Ir$_5$Rh$_4$ (space group I4/mmm), (0 0 1) face, 7.6 Å film
functional: r2SCAN+SOC
density of states within about 0.2 eV of the Fermi level: 1.461 states/eV per atom

GaAl$_3$N$_3$Sb (space group P3m1), sheet, 2 layers
functional: DFT (r2SCAN)
remark: doubtful
density of states within about 0.2 eV of the Fermi level: 0.188 states/eV per atom

MgPtPdAl (space group F-43m), (110) surface, 17.4 Å film
functional: r2SCAN+SOC
density of states within about 0.2 eV of the Fermi level: 0.390 states/eV per atom

Zr$_2$Zn$_3$ (space group Fdd2), (1 0 0) face, 9.3 Å film
functional: hybrid DFT (HSE06)
density of states within about 0.2 eV of the Fermi level: 0.865 states/eV per atom

Mg$_4$ScSe$_5$ (space group I4/mmm)
functional: r2SCAN+SOC
density of states within about 0.2 eV of the Fermi level: 0.234 states/eV per atom

Ta$_2$NbW$_5$ (space group I4/mmm)
functional: HSE12s
density of states within about 0.2 eV of the Fermi level: 0.420 states/eV per atom

Nb$_2$MoNi (space group P4/mmm), (1 1 0) face, 9.1 Å film
functional: DFT-PBEsol
remark: doubtful
density of states within about 0.2 eV of the Fermi level: 0.923 states/eV per atom

Ti$_2$V$_2$C$_3$ (space group C2/m), (0 1 0) face, 4.5 Å film
functional: DFT (r2SCAN)
density of states within about 0.2 eV of the Fermi level: 0.627 states/eV per atom

TiTaSi (space group P4/nmm)
functional: r2SCAN+SOC
density of states within about 0.2 eV of the Fermi level: 0.520 states/eV per atom

Cr3C (space group Pnma), (001) surface, 4.5 Å film
functional: r2SCAN+rVV10
density of states within about 0.2 eV of the Fermi level: 0.671 states/eV per atom

AuCrTe2 (space group R-3m), (11-20) surface, 3.9 Å film
functional: hybrid DFT (HSE06)
density of states within about 0.2 eV of the Fermi level: 0.195 states/eV per atom
spin polarisation near the Fermi level: 100 %
largest spin moment on one atom: 3.594 μB

La$_5$AgZn$_4$ (space group P4/mmm)
functional: hybrid DFT (HSE06)
density of states within about 0.2 eV of the Fermi level: 0.824 states/eV per atom

MgLaCu$_2$Al (space group I-4m2), (1 0 0) face, 6.2 Å film
functional: DFT (r2SCAN)
remark: doubtful
density of states within about 0.2 eV of the Fermi level: 0.864 states/eV per atom

Nb$_3$WMo$_2$, (001) film, about 14 Å thick ({110} on the underlying cubic axes), with Ta for the outermost Mo
functional: DFT-PBEsol
density of states within about 0.2 eV of the Fermi level: 0.801 states/eV per atom

YGe$_3$ (space group Cmcm), (1 0 0) face, 6.0 Å film
functional: DFT (r2SCAN)
density of states within about 0.2 eV of the Fermi level: 0.552 states/eV per atom

Au2GeBi2 (space group P-1), (010) surface, 12.0 Å film
functional: HSE12s
density of states within about 0.2 eV of the Fermi level: 0.386 states/eV per atom

Hf$_4$NbZn$_5$ (space group P4/mmm), (1 0 1) face, 13.0 Å film
functional: r2SCAN+SOC
density of states within about 0.2 eV of the Fermi level: 0.697 states/eV per atom

MgRuRhSi (space group F-43m), (1 1 0) face, 6.3 Å film
functional: r2SCAN+SOC
remark: doubtful
density of states within about 0.2 eV of the Fermi level: 0.575 states/eV per atom

Ca$_2$RhAl (space group R3m)
functional: MVS
density of states within about 0.2 eV of the Fermi level: 0.612 states/eV per atom

BaCoSi$_2$, (100) film, about 10 Å thick (on the ordered crystal's own axes), with Ca for the outermost Ba
functional: hybrid DFT (HSE06)
density of states within about 0.2 eV of the Fermi level: 0.394 states/eV per atom

C49 ZrSi$_2$, (1 0 0) face, 9.2 Å film
functional: DFT (r2SCAN)
density of states within about 0.2 eV of the Fermi level: 0.547 states/eV per atom

Zr$_2$PtGe$_2$ (space group P4/mbm), (1 0 0) face, 13.1 Å film
functional: hybrid DFT (HSE06)
density of states within about 0.2 eV of the Fermi level: 0.362 states/eV per atom

AuCu$_2$ (space group I4$_1$/amd), (0 0 1) face, 11.5 Å film
functional: optB86b-vdW
density of states within about 0.2 eV of the Fermi level: 0.269 states/eV per atom

InAuZrTe$_3$, (010) film, about 8 Å thick (on the ordered crystal's own axes), with Hg for the outermost In
functional: HSE12s
density of states within about 0.2 eV of the Fermi level: 0.483 states/eV per atom

Y2ScAu2 (space group P4/mbm), (101) surface, 11.8 Å film
functional: DFT (r2SCAN)
density of states within about 0.2 eV of the Fermi level: 1.227 states/eV per atom

BaRhCu$_2$, (11-20) film, about 8 Å thick (on the ordered crystal's own axes), with Ni for the outermost Cu
functional: hybrid DFT (HSE06)
remark: doubtful: the run may have ended in a false, metastable or unconverged electronic or spin state
density of states within about 0.2 eV of the Fermi level: 0.202 states/eV per atom
spin polarisation near the Fermi level: 18.94 %
largest spin moment on one atom: 0.958 μB

CaNbBi$_2$O$_8$ (space group Cmmm), (1 0 0) face, 10.4 Å film
functional: BLYP
density of states within about 0.2 eV of the Fermi level: 0.284 states/eV per atom

TaV2Fe3 (space group P4/mmm)
functional: r2SCAN+rVV10
density of states within about 0.2 eV of the Fermi level: 0.556 states/eV per atom

SrCaAuAg, (110) film, about 8 Å thick
functional: DFT (r2SCAN)
density of states within about 0.2 eV of the Fermi level: 0.698 states/eV per atom

SrNi2In2, (001) film, about 10 Å thick (on the ordered crystal's own axes)
functional: HISS+SOC
density of states within about 0.2 eV of the Fermi level: 0.522 states/eV per atom

In$_4$SnTe$_5$ (space group I4/mmm), (0 0 1) face, 15.5 Å film
functional: r2SCAN+SOC
density of states within about 0.2 eV of the Fermi level: 0.423 states/eV per atom

GdB$_2$, (11-20) film, about 8 Å thick, with Hf for the outermost Gd
functional: DFT (r2SCAN)
density of states within about 0.2 eV of the Fermi level: 0.504 states/eV per atom
spin polarisation near the Fermi level: -6.75 %
largest spin moment on one atom: 7.104 μB